Computed values

| Compound | Space group | System | Theory | Calculated band gap [eV] |
|---|---|---|---|---|
| Hf2CN | P-6m2 | - | DFT (PBEsol) | 0.00 |
| orthorhombic MgGeAsP | I2₁2₁2₁ | superlattice with 1/1 periodicity | DFT (r2SCAN) | 1.58 |
| ZrS2 | - | sheet, two layers, turned 180°, S over S | HSEsol | 1.69 |
| InSe | - | 2D sheet, two monolayers stacked with a 180° twist, selenium over hollow sites | PBEsol+D3(BJ) | 0.94 |
| monoclinic PtSnSe₄ | C2/m | - | DFT-LDA | 0.00 |
| hexagonal AlLiPBr | P6₃mc | - | LAK | 0.00 |
| ordered In₀.₅Ga₀.₅S | - | 2D sheet, bilayer, 0° twist, S atop S | rVV10 | 1.51 |
| TiSiGe2 | P-4m2 | - | DFT-LDA | 0.00 |
| monoclinic NiPdTe₂Se₂ | P2/m | superlattice with 1/1 periodicity | DFT (r2SCAN) | 0.00 |
| trigonal ordered WS₀.₅Se₁.₅ | P3m1 | - | GW (G0W0 from PBE) | 1.19 |
| triclinic ordered Zr₀.₅Ti₀.₅SiN₂O | P1 | superlattice with 1/1 periodicity | GW (G0W0 from PBE) | 4.48 |
| orthorhombic Na₂SiO₃ | Cmc2₁ | - | HSE06@PBE | 5.93 |
| trigonal ordered In₀.₅Sc₀.₂₅Ga₀.₂₅N | P3m1 | superlattice with 1/1 periodicity | GW (G0W0 from PBEsol) | 1.61 |
| monoclinic ordered SnS₀.₂₅Se₀.₂₅Te₀.₅ | Pm | - | HSE06@PBE | 0.72 |
| AlGaN2 | P3m1 | 1 + 1 superlattice | PBE0@PBE | 4.88 |
| ordered InSe₀.₅S₀.₅ | - | 2D sheet | r2SCAN+rVV10 | 2.19 |